DFT results

compound & space group & system & method & net spin moment of the cell [μB] & largest spin moment on one atom [μB] \\
\hline
CaMg6VO8 & P4/mmm & neutral Mg monovacancy (site 1 of 3), supercell of 32 atoms & SCAN+rVV10 & 4 & 1.864 \\